DFT results

harmonic transition-state theory on RPBE//rev-vdW-DF2 gives the reaction Ni(tmeda)Cl* + Al(C2H5)3Cl* → Ni(tmeda)(C2H5)Cl* + Al(C2H5)2Cl* on Al-terminated NiAl(100) (tmeda: tetramethylethylenediamine) (remark: a bond is so stretched that an adsorbate may be little more than its pieces; a pose with a barely broken bond is lower; close to its periodic image, so may depend on the cell's size; a much lower path may exist; only an estimate, as no saddle converged; further bonds break past the saddle) a log₁₀(k_−1/s⁻¹), reverse step, per site with θ = 1 for each reacting adsorbate, T = 300 °C of -3.8. harmonic transition-state theory on optB88-vdW//rev-vdW-DF2 gives the reaction AlH(CH3)2* → AlH(CH3)* + CH3* on Al-terminated γ-TiAl(110) precovered with 4.4 N(CH3)2 per nm² (1.37 nm² cell) (remark: the same calculation in rev-vdW-DF2 missed its lab check on clean surfaces' barriers; the layer rearranges into a higher form than its reference, and a lower one may exist; only an estimate, as no saddle converged; further bonds break past the saddle) a log₁₀(k_−1/s⁻¹), reverse step, per site with θ = 1 for each reacting adsorbate, T = 300 °C of -0.6 and a base-10 logarithm of the reaction probability per incident gas molecule at 300 °C, if not blocked by the layer of -5.2. harmonic transition-state theory on RPBE//rev-vdW-DF2 gives the reaction NbHCp2* → NbCp2* + H* on Si-terminated NbSi2(10-12) (remark: an adsorbate's ring lies on the surface, and has nearly left its metal; the surface itself rearranges; the barrier may be far too high, as the path may not begin at the reactant's lowest pose) a log₁₀(k_−1/s⁻¹), reverse step, per site with θ = 1 for each reacting adsorbate, T = 300 °C of 5.8. harmonic transition-state theory on RPBE//rev-vdW-DF2 predicts that the surface reaction Al(CH₃)₂F_ads → Al(CH₃)F_ads + CH₃_ads over Rh(100) (remark: no saddle, as the path falls straight to the products; a reactant or product has no intact minimum) has a log₁₀(k_−1/s⁻¹), reverse step, per site with θ = 1 for each reacting adsorbate, T = 300 °C of 6.1. harmonic transition-state theory on RPBE//rev-vdW-DF2 gives Si₃H₈* ⟶ SiH₃SiH₂SiH₂* + H* on a 8.9 nm⁻² Cl-precovered, Si-terminated IrSi(011) surface (b < a < c) (surface cell area 1.57 nm²) (remark: the saddle has no imaginary mode on a rigid slab; DFT didn't follow the whole path) a log₁₀(k_−1/s⁻¹), reverse step, per site with θ = 1 for each reacting adsorbate, T = 300 °C of 1.5. harmonic transition-state theory on rev-vdW-DF2 gives the reaction MoCp2Cl2* + Si(CH3)3* → MoCp2Cl* + SiCl(CH3)3* on Mo(110) (remark: this method missed its lab check on barriers; an adsorbate's ring lies on the surface, and has nearly left its metal; the barrier may be far too high, as the path may not begin at the reactant's lowest pose) a log₁₀(k_−1/s⁻¹), reverse step, per site with θ = 1 for each reacting adsorbate, T = 300 °C of -27.4. harmonic transition-state theory on RPBE//rev-vdW-DF2 predicts that the reaction Ru(C2H5)Cp(CO)2* → Ru(CH3CH)Cp(CO)2* + H* on Ru(10-11) (remark: an adsorbate's ring lies on the surface, and has nearly left its metal; the barrier may be far too high, as the path may not begin at the reactant's lowest pose) has a log₁₀(k_−1/s⁻¹), reverse step, per site with θ = 1 for each reacting adsorbate, T = 300 °C of -2.6. harmonic transition-state theory on r²SCAN+rVV10//rev-vdW-DF2 predicts that the reaction Ir(EtCp)(cod)* + O* → Ir(cyclo[CCH2CH2CHCHCH2CH2CH])(EtCp)* + OH* on Ir(111) (cod: 1,5-cyclooctadiene) (remark: the same calculation in rev-vdW-DF2 missed its lab check on barriers; an adsorbate's ring lies on the surface, and has nearly left its metal; a lower path, on which other bonds change too, may exist) has a log₁₀(k_−1/s⁻¹), reverse step, per site with θ = 1 for each reacting adsorbate, T = 300 °C of -16.8.